DFT results

We ran GGA-PBEsol on Li₃P [Fm3̄m] and found that its directionally averaged hole effective mass (harmonic mean) is 0.408 m_e, its GH is 39.93 GPa, its E_VRH is 92.81 GPa, its elastic stiffness coefficient c11 is 69.92 GPa and its elastic stiffness coefficient c12 is 33.74 GPa.

When zinc-blende ZnS (at 6 GPa) is calculated with PBEsol+D3, the directionally averaged hole effective mass (harmonic mean) is 0.368 m_e. As measured, ZnS (zincblende, F-43m) at ambient pressure has a hole mass of 0.59 m_e (300 K).

When 3C-GaP ((001)-plane biaxial strain: +2.4%) is calculated with SCAN, the directionally averaged hole effective mass (harmonic mean) is 0.202 m_e, the elastic strain energy is 13.01 meV atom⁻¹ and the half-trace of the in-plane stress tensor (compression negative) is 3.576 GPa. As measured, unstrained GaP (sphalerite, F-43m) has a hole mass of 0.67 m_e.

We ran GGA-PBEsol on LiAlGeO₄ [I4̄] (remark: doubtful) and found that its directionally averaged hole effective mass (harmonic mean) is 4.763 m_e.

We ran r²SCAN on BeZnS₂ [P4̄m2] and found that its directionally averaged hole effective mass (harmonic mean) is 0.461 m_e.

We ran LDA on rock-salt BaTe ((110)-plane biaxial strain: +1%) and found that its directionally averaged hole effective mass (harmonic mean) is 0.357 m_e, its elastic strain energy is 1.540 meV atom⁻¹ and its half-trace of the in-plane stress tensor (compression negative) is 0.623 GPa.

When wurtzite AlP [P63mc] is calculated with LDA, the directionally averaged hole effective mass (harmonic mean) is 0.442 m_e.

We ran rSCAN on CuAu-ordered InGaP₂ and found that its directionally averaged hole effective mass (harmonic mean) is 0.197 m_e.